First-principles data

the reaction Al(CH2CHCH2)(C2H5)2* → Al(C2H5)2* + CH2CHCH2* on Al/Ir-terminated IrAl(110)
functional: rev-vdW-DF2
remark: this method missed its lab check
activation energy from the adsorbed reactant: 0.41 eV
transition-state energy relative to the gas-phase reactant: -2.52 eV

hydroxylated monoclinic ZrO₂(001) surface (7.5 bridging OH/nm²), surface Zr atom (bonded to 6 O; 1.2 Å below the surface's top heavy atom; one of 4 alike)
functional: r2SCAN+rVV10
shortest Zr–O bond length: 1.96 angstrom
maximum Zr–O bond length: 2.22 angstrom

a free-standing (111) film of 5 cation layers cut from polar orthorhombic (Pca21) HfO2, polar axis c, with 1 H2O taken up on each face per 45 Å² cell
functional: r2SCAN+rVV10
remark: not checked against measurements
cation layer 1 effective coordination number (layers numbered from the +P face): 5.9
cation layer 2 effective coordination number (layers numbered from the +P face): 6.7
cation layer 3 effective coordination number (layers numbered from the +P face): 6.6
cation layer 4 effective coordination number (layers numbered from the +P face): 6.5
cation layer 5 effective coordination number (layers numbered from the +P face): 6.0

gas-phase dissociative electron attachment e⁻ + Ni(MeCp)(allyl) → Ni(allyl) + MeCp⁻
functional: r2SCAN-D4//ωB97X-D3(BJ)
remark: not checked against measurements
0 K thermochemical limit for the reaction: 2.64 eV

wurtzite AlN alloyed with In at 16.7% of cation sites, with In filling contiguous (0001) planes in turn, stress-free, Al40In8N48 cell, lowest unconstrained path found for polarization reversal in 48 formula units
functional: r2SCAN+rVV10
remark: not checked against measurements
polarization switching barrier: 99.3 meV per formula unit

amorphous SiO₂ with 4.1 OH per 100 Å² of surface, Mo(C6H6)2 adsorbed on a full inhibitor layer of bis(dimethylamino)dimethylsilane (bound by SiMe2(NMe2)2 + H* → SiC4H12N* + C2H7N; 2.1 per nm²), less one molecule per cell,, 1.45 nm² cell
functional: transition-state theory on r2SCAN+rVV10
remark: not checked against measurements; a structure isn't fully relaxed; one patch of a glass that a learned potential made; the reference layer relaxed to a lower form; the slab has a lower form; with estimated vibrations
k_B T² d ln k_des/dT for molecular desorption at 250 °C: 0.62 eV
log10(ν_des / s⁻¹) for desorption of the intact molecule at 250 °C: 16.4
log10 of the molecular desorption rate constant in s⁻¹ at 150 °C: 9.0
log10 of the molecular desorption rate constant in s⁻¹ at 250 °C: 10.4
log10 of the molecular desorption rate constant in s⁻¹ at 350 °C: 11.4

Ni(EtCp)2 adsorbed on Si-terminated NiSi2(111)
functional: RPBE//rev-vdW-DF2
remark: the same calculation in rev-vdW-DF2 missed its lab check
adsorption energy ΔE_ads (exothermic negative): -0.11 eV
E_form (ref. Ni(s), CH₄(g), H₂(g)): 16.89 eV

amorphous InGaZnO4 of low density (4.75 g/cm³), O atom (bonded to 2 In and 1 Zn; 2.16 Å from the defect) at interstitial H (charge +1; as a hydroxyl; nearest metals Ga at 2.4 Å, In at 2.7 Å, Zn at 2.9 Å, In at 2.9 Å and Zn at 3.2 Å)
functional: HSE06 on r2SCAN geometries
remark: such values missed their lab check; a learned potential made the glass
¹⁷O quadrupolar coupling constant C_Q: -3.62 MHz

the gas-phase dissociative ionization e⁻ + Ta(vinyl)Cl4 → TaCl4 + C2H3⁺ + 2 e⁻
functional: PBE0-D3(BJ)//ωB97X-D3(BJ)
remark: not checked against measurements
0 K thermochemical limit for the reaction: 11.39 eV

1L MoS₂, adsorbed chlorine at an areal density of 11.5 atoms/nm², 1.40 nm² cell
functional: r2SCAN+rVV10
remark: a rebuilt layer, which a real surface needn't reach
mean Bader charge of lifted surface Mo bonded to 5 Cl from the added atoms, before modification: 1.33 e
⟨q_Bader⟩ after modification, lifted surface Mo bonded to 5 added Cl: 2.09 e
mean bond length before surface treatment for the retained back bonds to sulfur of a lifted surface molybdenum atom binding 5 added Cl: 2.403 angstrom
⟨d(Mo–S)⟩ after modification (unbroken back bonds, lifted surface Mo bound to 5 added Cl): 2.480 angstrom

the reaction MoO(CH3)F3* → MoOF3* + CH3* on Mo(110)
functional: rev-vdW-DF2
length of the breaking Mo-C bond in the transition state: 2.66 angstrom
magnitude of the imaginary frequency at the transition state in the rigid-slab approximation: 68 1/cm
net atomic Bader charges summed over the adsorbate in the transition state: -1.95 e
ΔZPE‡ (forward): -0.06 eV

amorphous In-Ga-Zn oxide (In:Ga:Zn = 4:2:3), O atom (bonded to 1 In and 2 Ga; 3.40 Å from the defect) at interstitial H (charge +1; as a hydroxyl; nearest metals Zn at 2.5 Å, In at 2.6 Å, Ga at 2.6 Å, In at 3.3 Å and Ga at 3.4 Å)
functional: LAK on r2SCAN geometries
remark: such values missed their lab check; a learned potential made the glass; includes a lasting rearrangement of the glass
¹⁷O quadrupolar coupling constant C_Q: 5.74 MHz

adsorbed TMA on clean cobalt (0001), coverage 1.19 per nm², reacted: split into AlCH3 (on Co) and 2 × CH3 (on Co), 2 Al-C bonds opened
functional: r2SCAN+rVV10
shortest bond from adsorbate Al to surface Co: 2.40 angstrom
shortest bond from adsorbate C to surface Co: 2.15 angstrom

hexagonal ZnO (P6₃mc), threading dislocation with b = 1/3⟨11-23⟩ (mixed type), Burgers vector 1/3⟨11-23⟩, line along [0001], glide plane (1-100), lowest core structure found, dipole array with cores 17 Å apart
functional: dielectric-dependent r2SCAN hybrid on r2SCAN geometries
remark: the same calculation in HSE06 missed its lab check
E_HOMO − E_VBM(bulk) over both dislocation cores, with bulk E_g = 3.36 eV: 0.13 eV
lowest unoccupied level relative to the bulk VBM (over both cores, bulk band gap 3.36 eV): 3.27 eV

H_i defect in amorphous In-Ga-Zn oxide, cation ratio In:Ga:Zn = 2:1:3, Fermi level at the conduction band minimum, against ½H2
functional: HSE06 (relaxed in HSE06)
remark: a learned potential made the glass; not checked against measurements; some of its traps are shallow in r2SCAN, and may ionise in a larger cell
root-mean-square deviation of the formation energy from its site average, charge -1: 0.43 eV

the reaction AlH(CH3)2Cl* + RuCl(CO)3* → Al(CH3)2Cl* + RuHCl(CO)3* on Al-terminated RuAl(100)
functional: harmonic transition-state theory on rev-vdW-DF2
remark: this method missed its lab check on barriers; no saddle, as the path falls straight to the products
log10 of the forward rate constant in s⁻¹ at 200 °C, per site at unit coverages: 0.7
log10 of the forward rate constant in s⁻¹ at 300 °C, per site at unit coverages: 2.9
log10 of the forward rate constant in s⁻¹ at 400 °C, per site at unit coverages: 4.4
log10 of the reverse rate coefficient in s⁻¹ per surface site at 300 °C, for unit coverages of the reacting species: 6.1

intermediate in the aqueous cleavage of the Si-C bond of SiF3-CH3 (a cluster model of a low-k organosilicate) by HF, 1 further explicit water, etchant at 1 mol/L, associative path; at this point: adduct
functional: ωB97M-V/SMD//B3LYP-D4
bond order (Wiberg) of the Si–C linkage to the departing fragment: 0.80
central Si atomic charge (IAO): 1.96 e
leaving-carbon IAO charge: -0.94 e

diamond cubic Si (Fd3̄m), substitutional Tl, charge -1, no free-carrier scattering, 1e20 defects/cm³, 300 K, relaxation-time approximation
functional: HSE06 (partly with r2SCAN force constants) + T-matrix and Boltzmann transport
remark: the same calculation in r2SCAN missed its lab check on dopants that give free carriers
frequency at which the cumulative κ_L reaches 50% of its total: 3.6 THz
phonon mean free path at 50% cumulative thermal conductivity: 93 nm

amorphous Al₂O₃ with 7.2 OH per 100 Å² of surface, reaction BuPO3H2 → O2P(OH)Bu* + H* (by O-H scission; BuPO3H2 = butylphosphonic acid), 1.11 nm² cell, gas at 10 Pa
functional: transition-state theory on rev-vdW-DF2//r2SCAN+rVV10
remark: this method missed its lab check on sticking probabilities; one patch of a glass that a learned potential made; other bonds change too; the slab has a lower form; with estimated vibrations
log k (base 10, k in s⁻¹) for the surface reaction from the adsorbed state at 250 °C: 7.1

HCl-induced splitting of Si(OH)₂F-OSi(OH)₃ (SiO₂ model cluster) at its Si–O bond under aqueous conditions, 3 further explicit waters, etchant at 1 mol/L, its parts already together, associative path
functional: ωB97M-V/SMD//B3LYP-D4
remark: this method missed its lab check
ΔG_RC relative to isolated reactants (T = 25 °C): 0.4 kJ/mol
G_rel of the intermediate (adduct, 25 °C, separated reactants as reference): 71.7 kJ/mol
ΔG of TS2 vs. separated reactants (Si–O cleavage, 25 °C): 80.3 kJ/mol
ΔG of the product complex vs. separated reactants (25 °C): 60.0 kJ/mol

Si₀.₅Ge₀.₅(100)(2×1) with one F per dimer atom, etch step (*Si)GeF3 + HF(g) → *SiH + GeF4(g) (HF breaking the last Ge-Si back bond; once the site has reacted with 2 F2), at a site where one Ge atom starts bonded to F at 1.70, F at 1.74, F at 1.75, Si at 2.38 Å, 1.22 nm² cell
functional: transition-state theory on RPBE//r2SCAN+rVV10
remark: r2SCAN+rVV10 missed its lab check on barriers; one random arrangement of the alloy
log10 r (r in s⁻¹ per free site) from the gas phase at 1 Torr, 25 °C: -30.1
log10 r (r in s⁻¹ per free site) from the gas phase at 1 Torr, 250 °C: -16.0
log10 r (r in s⁻¹ per free site) from the gas phase at 1 Torr, 600 °C: -8.4

Mg/Hf co-substituted wurtzite Al₀.₆₇Sc₀.₃₃N with cation-site fractions of 8.33% Mg and 8.33% Hf, stress-free, one quasi-random Al24Sc16Hf4Mg4N48 cell, lowest unconstrained path found for polarization reversal in 48 formula units
functional: HSE06 on r2SCAN+rVV10 geometries
calculated energy gap (at the transition state): 2.3 eV

the gas-phase dissociation NbO(OMe)2 → NbO(OMe) + OCH3
functional: ωB97M-V//ωB97X-D3(BJ)
remark: not checked against measurements
0 K bond dissociation energy: 4.85 eV

aqueous [Hf(OH)4(H2O)2], distorted octahedral, singlet
functional: B3LYP-D4/C-PCM with no outer waters
O–H bond length for the most positively charged H: 0.971 angstrom
ZPE correction: 253.5 kJ/mol
coordination number of hafnium: 6

bare Ru(0001), reaction Hf(NMe2)4 → C8H23HfN4* + H* (by C-H scission; Hf(NMe2)4 = tetrakis(dimethylamido)hafnium) at a full inhibitor layer of butanoic acid (bound by nPrCOOH → C4H7O2* + ½ H2; 6.3 per nm²), less one molecule per cell,, 1.57 nm² cell, gas at 10 Pa
functional: transition-state theory on rev-vdW-DF2//r2SCAN+rVV10
remark: not checked against measurements; a product has no bond to the surface, and might desorb; assumes that the H is carried off; with estimated vibrations
log10 of the net turnover frequency in s⁻¹ at 150 °C, neglecting competing reactions: -29.8
log10 of the net turnover frequency in s⁻¹ at 250 °C, neglecting competing reactions: -25.4
log10 of the net turnover frequency in s⁻¹ at 350 °C, neglecting competing reactions: -22.4

amorphous In-Ga-O with In:Ga = 1:5, Ga atom (bonded to 5 O at 1.91 to 1.98 Å), defect-free, quenched sample 1
functional: HSE06 on r2SCAN geometries
remark: such values missed their lab check; a learned potential made the glass
⁷¹Ga C_Q: 15.3 MHz

wurtzite AlN with Ca on 4.17% of the cation sites and Sn on 4.17% of the cation sites, stress-free, one quasi-random Al44Ca2Sn2N48 cell, single domain
functional: r2SCAN+rVV10
remark: not checked against measurements
piezoelectric modulus e33: 1.55 C/m2
piezoelectric modulus e31: -0.61 C/m2
piezoelectric modulus e15: -0.35 C/m2
effective piezoelectric stress coefficient e31,f of a clamped film: -1.10 C/m2

cubic LiRhIn₂ (Fm3̄m)
functional: r2SCAN + Boltzmann transport with electron-phonon scattering
remark: this method missed its lab check on Hall coefficients for a constant mean free path
low-field ordinary Hall constant at 295 K (positive if hole-like): 1.07 ×10⁻¹⁰ m³/C
phonon-limited μ_H(295 K): 12 cm2/V·s

amorphous In-Ga oxide (In:Ga = 2:1), O atom (of a hydroxyl; neighbours In at 2.10 Å (which has 6 O), In at 2.17 Å (5 O); H at 0.966 Å; 0.97 Å from the defect) at interstitial H (charge -1; as a hydroxyl; nearest metals In at 2.4 Å, In at 2.5 Å, In at 2.6 Å, Ga at 2.8 Å and In at 3.1 Å)
functional: LAK ΔSCF on r2SCAN geometries
remark: a learned potential made the glass; the structure isn't a minimum in HSE06; it may ionize in a larger cell; metals trap two of the electrons, and in HSE06 such forms are almost never as stable as charge +1; without the cell's charged background, about 0.2 eV higher per unit of positive charge
ΔE_B(O 1s) with respect to the pristine-film O average: 0.30 eV

hexafluorobutadiene adsorbed on amorphous Si3N4 with 4.3 NH2 and 4.3 NH per nm², coverage 0.86 per nm², intact
functional: r2SCAN+rVV10
remark: one small patch, and a learned potential made the glass; the surface is metastable, as it has a lower form; at best metastable, as a reacted form is lower in r2SCAN+rVV10
q_ads (Bader, net): -0.05 e
adsorbate-induced shift of the vacuum level: 0.02 eV

TaC (Fm-3m), coherent twin boundary through the anions on (111)
functional: RPBE on r2SCAN geometries
remark: not checked against measurements
fault energy per unit area: 466 mJ/m²

cubic Fe (Im3̄m), N at an interstitial site, ferromagnetic, most stable site, N next to 6 Fe, N taken from N2 gas
functional: PBEsol on rescaled RPBE geometries
remark: the same calculation in RPBE missed its lab check on heats of solution
solution energy without ZPE correction: -0.02 eV
ZPE-corrected solution energy (ZPE from RPBE): 0.00 eV